Computed values

[r²SCAN] wurtzite GaN, pair made of a fluorine interstitial defect and a lithium-on-gallium substitution, net spin 1 μB at charge -2 and 0 μB at charge -3 (remark: the pair isn't bound at some charges; such energies were too low in their lab check): vertical optical transition energy for electron ionization at q = -3 = 1.23 eV, vertical emission energy for radiative hole capture at charge state -3 = 1.13 eV
[r2SCAN ΔSCF on r2SCAN+rVV10 geometries] amino-functionalized (001) facet of monoclinic-phase HfO2, carrying 3.8 NH2 bridges and 3.8 OH bridges per nm², surface Hf atom (bonded to 5 O and N, and to F of the adsorbate; 1.3 Å below the adsorbate-free surface's top heavy atom) beside reacted F2 (split into F (on N) and F (on Hf)), coverage 0.95 per nm² (remark: its lab check passed, but had no case like this; the surface is metastable, as it has a lower form; its calibration, in a metal, may not carry over; other products may be lower; less sure for a transition metal in a compound): E_B(Hf 4f7/2) (adsorbate-free surface E_vac = 0, calibrated to one experimental line) = 20.89 eV
[r2SCAN with semicore states] amorphous In-Ga oxide (In:Ga = 1:2), O atom (bonded to 3 Ga at 1.88 to 1.92 Å), defect-free, quenched sample 5 (remark: such values missed their lab check; a learned potential made the glass): ¹⁷O quadrupole coupling C_Q (eQV_zz/h) = 7.17 MHz
[r²SCAN] cubic Y2O3 (Ia-3), Ca on Y's site next to Si on Y's site, charge +1, C1 symmetry, local vibrational mode: the 2nd highest of 4, mainly a stretch of O-Si (remark: its lab check passed, but had no case like this): harmonic frequency ω = 780 cm⁻¹, harmonic LVM frequency ω with ³⁰Si instead of ²⁸Si as the defect Si atom = 770 cm⁻¹, harmonic frequency ω with an O atom 1.68 Å away from the defect's Si labeled as ¹⁸O instead of ¹⁶O = 762 cm⁻¹
[r2SCAN+rVV10] NH2 adsorbed at a fluorinated α-Al2O3(0001) surface carrying 5.1 singly coordinated and 5.1 bridging F atoms per nm², coverage 0.73 per nm², intact (remark: not checked against measurements): E_ads (negative for stable adsorption) = -1.50 eV
[r2SCAN+rVV10] non-crystalline Hf2Si2O5N2, reaction Hf-N + HCl → Hf-Cl + H-N of one molecule with one Hf-N bond, at one 2.12 Å bond picked for a low transition state, with the attacked Hf bonded to 3 O and 2 N, and the leaving N to 1 Si and 2 Hf at angles of 99° and 135° to the bond (remark: barely checked against measurements; a learned potential made the glass; probably about 0.2 eV too low, to judge by coupled cluster on molecules; the search is unsure in glasses with a metal; the attacked bond doesn't fully break): transition-state energy relative to the gas-phase molecule and pristine glass = 0.68 eV, E_a (from the molecule's lowest state next to the bond) = 0.43 eV
[LC-ωPBE-D3(BJ)/SMD//B3LYP-D4] aq. reaction producing H2O + GeHF(SiH3)2 from HF + GeH(OH)(SiH3)2, undissociated molecules at 1 mol/L in pure water, no explicit solvent (remark: checked against only a few measurements; the continuum hydrates HF too weakly): ΔG_rxn at 25 °C = -31.2 kJ/mol
[PBEsol ΔSCF on r2SCAN+rVV10 geometries] α-cristobalite SiO2(101) with 4.9 single silanols per nm², C atom (in a molecule with no bond to the surface; bonded to 3 H and N; one of 4 alike) of intact adsorbed Zr(NEtMe)4, coverage 0.61 per nm² (remark: its lab check passed, but had no case like this; at best metastable, as a reacted form is lower): E_B(C 1s) (adsorbate-free surface E_vac = 0, calibrated to one experimental line) = 290.82 eV